r²SCAN run on Ta-Pt compound TaPt2 (space group Cmcm, orthorhombic), (110)-oriented surface, terminated by Pt over Ta finished: vertical relaxation of surface platinum (negative towards the centre of the slab) = -0.13 angstrom
r2SCAN+rVV10 run on Nb2PdSe2S4 (space group C2/m, monoclinic) finished: volume per atom = 20.6 Å³ per atom
HSE run on KCu4AsS4 (space group P21, monoclinic), hydrogen interstitial finished: E(+/−) - E_VBM = 1.03 eV, E_CBM - E(+/−) = 1.22 eV
r2SCAN with HSE06 band edges run on Ba2TiO4 (space group P21/c), Ba vacancy, site 4e at 0.31 0.16 0.07, in the growth that favours it most (remark: further charges may be stable) finished: energy of formation for net charge 0 with the electron chemical potential at the VBM = 3.96 eV, energy of formation for net charge -1 with the electron chemical potential at the VBM = 4.57 eV, energy of formation for net charge -2 with the electron chemical potential at the VBM = 5.96 eV
r²SCAN run on copper niobium oxide CuNbO3 (space group C2/m, monoclinic), single Cu ↔ Nb site swap, charge: 0 (remark: ends as another defect, in which an exchanged atom lies far from the site that it was given) finished: ΔE for site exchange of a nearby atom pair = 2.86 eV
r²SCAN run on gold oxide AuO (space group C2/c, monoclinic), (100)-oriented surface, terminated by a half layer of Au over O finished: γ_surf = 1.34 J m⁻²
r²SCAN run on Sr3Ge2B6O16 (space group P-1, triclinic), (001)-oriented surface, terminated by a half layer of O over GeO, a half layer of O and BO, from the bulk band edges finished: electron affinity (EA) = 4.99 eV
r2SCAN+rVV10 with HSE06 band edges run on SrCaMgSbAs (space group Cmc21), Li on Ca's site, in the growth that favours it most finished: energy of defect formation with the Fermi level at the gap centre = 1.13 eV
r²SCAN run on lead zirconate (space group Cm, monoclinic), (010)-oriented surface, terminated by Pb2O2 over O and, on the other side, terminated by O over O and 2 Zr finished: mean surface excess energy per unit area = 0.78 J m⁻², mean tensile surface stress τ (in-plane average) = 2.0 N/m
r²SCAN run on barium aluminum germanide BaAlGe (space group P-6m2, hexagonal), (0001)-oriented surface, terminated by a half layer of Ba over AlGe finished: WF = 2.05 eV
r²SCAN run on aluminum silicide Al8Si (space group I4/mmm, tetragonal), (301)-oriented surface, terminated by Al8Si over Al8Si finished: vertical relaxation of surface aluminum (negative towards the centre of the slab) = 0.08 angstrom, vertical relaxation of surface silicon (negative towards the centre of the slab) = -0.02 angstrom
r²SCAN run on thortveitite-type yttrium disilicate, self-trapped hole polaron finished: self-trapping energy EST = 0.96 eV, height of the level above the top of the valence band = 2.56 eV, energy cost of the lattice distortion = 1.60 eV